Simulation summary

formula, case, theory, remark, result
"freestanding HfO2 membrane with (111) faces and 2 cation layers, derived from the monoclinic P21/c polymorph", "49 Å² surface cell, 4 × (one O swapped for 2 F) on each of the top and bottom faces", r2SCAN+rVV10, not checked against measurements; it may have no barrier to the lower form; only metastable, "cation interlayer distance d_1,2, counted from the surface and averaged over the two sides of the slab 2.820 Å"
a free-standing (100) film of 6 cation layers cut from monoclinic (P21/c) ZrO2, with 2 H2O taken up on each face per 28 Å² cell, r2SCAN+rVV10, not checked against measurements, "cation interlayer distance d_1,2, counted from the surface and averaged over the two sides of the slab 2.269 Å; cation interlayer distance d_2,3, counted from the surface and averaged over the two sides of the slab 2.801 Å; cation interlayer distance d_3,4, counted from the surface and averaged over the two sides of the slab 2.262 Å"
a free-standing (001) film of 2 cation layers cut from polar orthorhombic (Pca21) Hf0.5Zr0.5O2, "polar axis c, Hf and Zr in alternate planes, 1×2 cell, with 1 × (O²⁻ added on the positive face and O²⁻ taken off on the negative face) per 53 Å² cell, faces named by its polarization as cut", r2SCAN+rVV10, "not checked against measurements; the film left that phase as it relaxed, and what it became depends on the search", "distance between cation planes 1 and 2, counting from the positively polarised side 2.266 Å"